{"compound": "orthorhombic MgRhSi₂", "space_group": "Cmcm, #63", "system": "neutral rhodium on the silicon site (RhSi), 32 atoms/cell", "method": "r2SCAN", "density of states within about 0.4 eV of the Fermi level [states/eV per atom]": 0.301}
{"compound": "orthorhombic Y₄ZnGa₃", "space_group": "Pmm2, #25", "method": "GAM", "density of states within about 0.4 eV of the Fermi level [states/eV per atom]": 1.073}
{"compound": "moncheite (PtTe₂)", "system": "tin substitutional on tellurium (SnTe), 1/18 substitution", "method": "HISS", "density of states within about 0.4 eV of the Fermi level [states/eV per atom]": 0.191}
{"compound": "NbMn2", "space_group": "P63/mmc", "system": "neutral Mn vacancy (site 1 of 2), 36-atom cell", "method": "LDA", "density of states within about 0.4 eV of the Fermi level [states/eV per atom]": 1.436}
{"compound": "tetragonal Pt₅Pd", "space_group": "P4/mmm, #123", "system": "iron substitutional on palladium (FePd), 1/4 substitution", "method": "PBEsol", "remark": "doubtful", "density of states within about 0.4 eV of the Fermi level [states/eV per atom]": 1.439, "net spin moment of the cell [μB]": 4.597}
{"compound": "D022 VPt₃", "space_group": "I4/mmm, #139", "measured": "VPt3 (phase not stated): ordered moment = 1 μB (for V, 1.7 K, atomically ordered)", "method": "HSE06", "density of states within about 0.4 eV of the Fermi level [states/eV per atom]": 0.595, "spin polarisation near the Fermi level [%]": 40.98, "largest spin moment on one atom [μB]": 1.879}
{"compound": "orthorhombic MgY₂Rh₄P₃", "space_group": "C222, #21", "system": "arsenic substitutional on phosphorus (AsP) (8-fold site), 1/9 substitution", "method": "HSE06", "density of states within about 0.4 eV of the Fermi level [states/eV per atom]": 0.295}
{"compound": "CrNi7", "space_group": "P4/mmm", "method": "GAM", "density of states within about 0.4 eV of the Fermi level [states/eV per atom]": 1.698, "spin polarisation near the Fermi level [%]": -8.30, "largest spin moment on one atom [μB]": 1.857}
{"compound": "cubic Ni₃CuAl₄", "space_group": "Im3̄m, #229", "method": "vdW-DF2", "density of states within about 0.4 eV of the Fermi level [states/eV per atom]": 0.334}
{"compound": "MgCu2-type YbFe₂", "system": "nickel substitutional on iron (NiFe), 1/16 substitution", "method": "PBEsol+SOC", "remark": "4f moments left out", "density of states within about 0.4 eV of the Fermi level [states/eV per atom]": 1.050, "net spin moment of the cell [μB]": 24.56, "largest spin moment on one atom [μB]": 1.738, "largest orbital moment on one atom, in size [μB]": 0.043}
{"compound": "hexagonal La₃Ga", "space_group": "P6₃/mmc, #194", "method": "r2SCAN", "density of states within about 0.4 eV of the Fermi level [states/eV per atom]": 1.014}
{"compound": "tetragonal Hf₄AuS₈", "space_group": "I4̄m2, #119", "system": "neutral interstitial gold (Auᵢ), 26 atoms/cell", "method": "r2SCAN+rVV10", "density of states within about 0.4 eV of the Fermi level [states/eV per atom]": 0.324}